Computed values

[PBEsol ΔSCF on r2SCAN+rVV10 geometries] β-Si₃N₄ (0001) facet functionalized with NH₂ at 6.0/nm² and NH at 6.0/nm², F atom (bonded to Ti; one of 2 alike) of intact adsorbed TiF4, surface coverage 0.67 nm⁻² (remark: not checked against measurements): F 1s CLS vs. Ti-bonded F in gas-phase TiF₄ = -4.08 eV
[PBEsol ΔSCF on r2SCAN+rVV10 geometries] hydroxylated monoclinic ZrO2(-111), with 4.5 bridging OH per nm², F atom (bonded to Zr of the surface; F-surface Zr 1.99 Å; one of 2 alike) of reacted NF3 (split into NO (with O from the slab, with no bond to the surface) and 3 × F (on Zr)), coverage 0.75 per nm² (remark: not checked against measurements; other products may be lower): F 1s CLS vs. N-bonded F in gas-phase NF₃ = -6.20 eV
[PBEsol ΔSCF on r2SCAN+rVV10 geometries] (2×2) phase of fcc-site O on Ir(111) at 1/4 ML coverage, F atom (bonded to C; one of 2 alike) of intact adsorbed CF2, surface coverage 0.98 nm⁻² (remark: not checked against measurements; at best metastable, as a reacted form is lower): F 1s binding energy shift relative to F bonded to C in gas-phase CF₂ (work function of the adsorbate-free surface added) = -2.98 eV
[PBEsol ΔSCF on r2SCAN geometries] alpha-alumina, F_{O}–Zn_{Al} pair, charge 0, atom: F with 3 Al at 1.89 to 2.15 Å and 1 Zn at 2.36 Å, part of the defect (remark: such values missed their lab check, which had only other elements): F 1s core-level shift with respect to F_O in the +1 charge state = -0.75 eV
[HSE06 ΔSCF on r2SCAN geometries] baddeleyite-type hafnium oxide, F_{O}–F_{O} pair, charge -2, on the O site with 3 Hf at 2.04 to 2.14 Å, atom: F with 4 Hf at 2.25 to 2.67 Å, 1 F at 2.29 Å and 5 O at 2.49 to 2.71 Å, part of the defect (remark: such values missed their lab check, which had only other elements): F 1s core-level shift with respect to F_O in the +1 charge state = -1.79 eV
[HSE06 ΔSCF on r2SCAN+rVV10 geometries] Si₀.₅Ge₀.₅(100)-(2×1) slab whose dimer atoms each carry one H, F atom (in F4S, which has no bond to the surface; bonded to S; F-S 1.69 Å; one of 2 alike) of reacted SF6 (split into F4S (with no bond to the surface) and 2 × F (on Si)), surface coverage 0.82 nm⁻² (remark: not checked against measurements; one random arrangement of the alloy; other products may be lower; less sure, as electrons probably drifted into a level that the hole pulls down): F 1s CLS vs. S-bonded F in gas-phase SF₆ = -4.34 eV
[RPBE ΔSCF on r2SCAN+rVV10 geometries] clean NiAl(110) surface, F atom (bonded to Al of the surface) of reacted SF4 (split into S (on Al and Ni), 2 × F (on Al and Ni) and 2 × F (on Al)), surface coverage 1.08 nm⁻² (remark: not checked against measurements; other products may be lower): core-level shift (CLS) of F 1s, after addition of the surface's pre-adsorption work function, with respect to the mean over the distinct F atoms bound to S in the free SF₄ molecule = -5.06 eV
[RPBE ΔSCF on r2SCAN+rVV10 geometries] clean Cu(111), F atom (bonded to C; F-C 1.35 Å; one of 2 alike) of intact adsorbed hexafluorobutadiene, surface coverage 1.14 nm⁻² (remark: not checked against measurements): F 1s binding energy plus the adsorbate-free surface's work function, minus the 1s binding energy of F bonded to C in gaseous C₄F₆ at 1.35 Å from its heavy neighbor = -2.33 eV
[r2SCAN ΔSCF on r2SCAN+rVV10 geometries] clean W(110), F atom (bonded to Hf, and to W of the surface; one of 3 alike) of intact adsorbed HfF4, surface coverage 0.88 nm⁻² (remark: not checked against measurements): F 1s binding energy shift relative to F bonded to Hf in gas-phase HfF₄ (work function of the adsorbate-free surface added) = -2.85 eV, initial-state component of the F 1s binding energy shift with respect to F bound to Hf in gaseous HfF₄, vacuum-referenced by adding the adsorbate-free surface's work function = 0.30 eV, F 1s BE shift due to final-state effects, referenced to F bound to Hf in HfF₄ vapor (WF of the adsorbate-free surface added to the BE) = -3.15 eV
[r2SCAN ΔSCF on r2SCAN+rVV10 geometries] p(2×2) asymmetric-dimer reconstruction of clean Si(100), F atom (bonded to Si of the surface; one of 3 alike) of reacted SF4 (split into FS (on Si) and 3 × F (on Si)), surface coverage 0.85 nm⁻² (remark: not checked against measurements; other products may be lower): F 1s CLS w.r.t. site-averaged S-bound F in SF₄(g) = -3.55 eV, initial-state part of the F 1s shift (relative to F bonded to S in gaseous SF4, the mean over its unlike such atoms) = -1.51 eV, final-state (screening) part of the F 1s shift (relative to F bonded to S in gaseous SF4, the mean over its unlike such atoms) = -2.04 eV
[HSE06 ΔSCF on r2SCAN+rVV10 geometries] SiO₂ (amorphous, dried, strained and exposed Si, free OH: 1.4/nm²), F atom (bonded to Si of the surface; one of 2 alike) of reacted ClF3 (split into ClFO (with O from the slab, with no bond to the surface) and 2 × F (on Si)), surface coverage 0.69 nm⁻² (remark: not checked against measurements; one small patch, and a learned potential made the glass; the surface is metastable, as it has a lower form; other products may be lower): F 1s CLS w.r.t. site-averaged Cl-bound F in ClF₃(g) = -0.68 eV
[RPBE ΔSCF on r2SCAN+rVV10 geometries] clean Ru(0001), F atom (bonded to C, and to Ru of the surface; F-C 1.48 Å, F-surface Ru 2.24 Å) of intact adsorbed hexafluorobutadiene, surface coverage 0.99 nm⁻² (remark: not checked against measurements): F 1s binding energy plus the adsorbate-free surface's work function, minus the 1s binding energy of F bonded to C in gaseous C₄F₆ at 1.31 Å from its heavy neighbor = -4.55 eV
[r2SCAN ΔSCF] cubic scandium oxide, F_{O}–Hᵢ pair, charge 0, atom: F with 4 Sc at 2.16 to 2.47 Å and 5 O at 2.68 to 2.76 Å, part of the defect (remark: such values missed their lab check, which had only other elements): F 1s core-level shift with respect to F_O in the +1 charge state = -0.51 eV, F 1s initial-state CLS vs. F_O (q = +1) = -0.49 eV, final-state component of the F 1s CLS (vs. F_O with q = +1) = -0.02 eV
[r2SCAN ΔSCF on r2SCAN+rVV10 geometries] bare NiSi(010), in the setting Pnma, whose b is the shortest axis, F atom (in CH2F; bonded to C) of reacted CH2F2 (split into CH2F (on Si) and F (on Si)), coverage 0.89 per nm² (remark: not checked against measurements; the thin slab distorts; the surface is metastable, as it has a lower form; other products may be lower): F 1s binding energy shift relative to F bonded to C in gas-phase CH₂F₂ (work function of the adsorbate-free surface added) = -3.58 eV, initial-state component of the F 1s binding energy shift with respect to F bound to C in gaseous CH₂F₂, vacuum-referenced by adding the adsorbate-free surface's work function = -0.63 eV, F 1s BE shift due to final-state effects, referenced to F bound to C in CH₂F₂ vapor (WF of the adsorbate-free surface added to the BE) = -2.95 eV
[PBEsol ΔSCF on r2SCAN geometries] 2H-MoS2 [P63/mmc], F on S's site next to O on S's site, 2H polytype, at the measured lattice, charge +1, atom: F with 3 Mo at 2.21 to 2.22 Å and 1 O at 2.38 Å, part of the defect (remark: such values missed their lab check, which had only other elements): F 1s core-level shift with respect to F_S in the -1 charge state = 2.36 eV
[r2SCAN ΔSCF on r2SCAN+rVV10 geometries] bare cubic TaN(100), distorted, F atom (in F2S; bonded to S; one of 2 alike) of reacted SF6 (split into F2S (on Ta) and 4 × F (on Ta)), coverage 0.65 per nm² (remark: not checked against measurements; the thin slab distorts; the surface is metastable, as it has a lower form; the slab is probably too thin, so it may be 0.4 eV off; other products may be lower): F 1s binding energy shift relative to F bonded to S in gas-phase SF₆ (work function of the adsorbate-free surface added) = -5.50 eV, initial-state component of the F 1s binding energy shift with respect to F bound to S in gaseous SF₆, vacuum-referenced by adding the adsorbate-free surface's work function = -1.52 eV, F 1s BE shift due to final-state effects, referenced to F bound to S in SF₆ vapor (WF of the adsorbate-free surface added to the BE) = -3.98 eV
[r2SCAN ΔSCF on r2SCAN+rVV10 geometries] bare RuAl(110), F atom (in F5Mo; bonded to Mo, and to Ru of the surface) of reacted MoF6 (split into F5Mo (on Al and Ru) and F (on Al and Ru)), coverage 1.00 per nm² (remark: not checked against measurements; other products may be lower): F 1s binding energy shift relative to F bonded to Mo in gas-phase MoF₆ (work function of the adsorbate-free surface added) = -4.09 eV, initial-state component of the F 1s binding energy shift with respect to F bound to Mo in gaseous MoF₆, vacuum-referenced by adding the adsorbate-free surface's work function = -1.36 eV, F 1s BE shift due to final-state effects, referenced to F bound to Mo in MoF₆ vapor (WF of the adsorbate-free surface added to the BE) = -2.73 eV
[PBEsol ΔSCF on r2SCAN+rVV10 geometries] bare Mo(110), F atom (bonded to 3 Mo of the surface) of the adsorbed product of the step WF6 → WF5* + F*, coverage 0.89 per nm² (remark: not checked against measurements; the product may have lower forms): F 1s binding energy shift relative to F bonded to W in gas-phase WF₆ (work function of the adsorbate-free surface added) = -3.86 eV
[PBEsol ΔSCF on r2SCAN+rVV10 geometries] clean Co(0001), F atom (bonded to Mo; F-Mo 1.86 Å) of intact adsorbed MoF6, surface coverage 1.19 nm⁻² (remark: not checked against measurements; at best metastable, as a reacted form is lower; a charge-transfer final state, so the main line may lie higher): F 1s binding energy shift relative to F bonded to Mo in gas-phase MoF₆ (work function of the adsorbate-free surface added) = -4.49 eV
[r2SCAN ΔSCF on r2SCAN+rVV10 geometries] fully oxygen-covered TiN(111), with the O adatoms extending the N sublattice and a third of them carrying H, F atom (bonded to Ti of the surface; accepting an H bond from O) of reacted NF3 (split into F2N (on Ti) and F (on Ti)), surface coverage 1.08 nm⁻² (remark: not checked against measurements; an idealized termination; other products may be lower): F 1s binding energy shift relative to F bonded to N in gas-phase NF₃ (work function of the adsorbate-free surface added) = -6.75 eV, initial-state component of the F 1s binding energy shift with respect to F bound to N in gaseous NF₃, vacuum-referenced by adding the adsorbate-free surface's work function = -3.64 eV, F 1s BE shift due to final-state effects, referenced to F bound to N in NF₃ vapor (WF of the adsorbate-free surface added to the BE) = -3.11 eV
[PBEsol ΔSCF on r2SCAN geometries] monoclinic HZO [Pc, #7], F_{O}–Mg_{Hf} pair, polar orthorhombic phase, Hf and Zr in alternate (001) planes, charge -1, on the O site with 2 Hf at 2.04 to 2.13 Å and 1 Zr at 2.17 Å, atom: F with 1 Mg at 2.09 Å, 1 Hf at 2.25 Å, 1 Zr at 2.29 Å and 3 O at 2.52 to 2.68 Å, part of the defect (remark: such values missed their lab check, which had only other elements): F 1s core-level shift with respect to F_O in the +1 charge state = -0.84 eV
[r2SCAN ΔSCF on r2SCAN+rVV10 geometries] pristine surface of amorphous InGaZnO₄, F atom (bonded to W, and to Ga of the surface) of intact adsorbed WF6, surface coverage 0.86 nm⁻² (remark: not checked against measurements; one small patch, and a learned potential made the glass; partly dissociated, with a bond stretched by over 18%; a bond of the surface opens): F 1s CLS vs. W-bonded F in gas-phase WF₆ = -1.81 eV, initial-state term of ΔE_B(F 1s) relative to F attached to W in WF₆ gas = -0.80 eV, F 1s final-state shift (screening part only) vs. W-bonded F in WF₆(g) = -1.01 eV
[HSE06 ΔSCF on r2SCAN+rVV10 geometries] clean MgO(100) surface, F atom (bonded to Si, and to Mg of the surface; one of 4 alike) of intact adsorbed SiF4, surface coverage 0.71 nm⁻² (remark: not checked against measurements): F 1s CLS vs. Si-bonded F in gas-phase SiF₄ = -3.45 eV
[PBEsol ΔSCF on r2SCAN geometries] alpha-gallium nitride, F_{N}–O_{N} pair, charge +1, atom: F with 3 Ga at 1.91 to 2.43 Å, part of the defect (remark: such values missed their lab check, which had only other elements): F 1s core-level shift with respect to F_N in the +2 charge state = -1.17 eV